When a suspended 0.86 nm diameter [100]-oriented nanowire of Pt [No. 225] (15 atoms per period) is calculated with RPBE on rescaled PBEsol geometries (remark: not checked against measurements), the E − E_bulk per atom at 0 K is 0.796 eV per atom and the excess energy per unit nominal surface area at 0 K is 1.75 J/m².
When the reaction MoCl5 → MoCl4* + Cl* on amorphous SiO2 surface with 4.1 F atoms per nm² (A = 1.45 nm², P = 10 Pa) is calculated with transition-state theory on r2SCAN+rVV10 (remark: this method missed its lab check on sticking probabilities; one patch of a glass that a learned potential made; the slab has a lower form; with estimated vibrations), the log10 of the site-normalized net reaction rate in s⁻¹ at 150 °C, with competing channels neglected is -26.2, the log10 of the site-normalized net reaction rate in s⁻¹ at 250 °C, with competing channels neglected is -21.5, the log10 of the site-normalized net reaction rate in s⁻¹ at 350 °C, with competing channels neglected is -18.2 and the log10 of the site-normalized net reaction rate in s⁻¹ at 450 °C, with competing channels neglected is -15.8.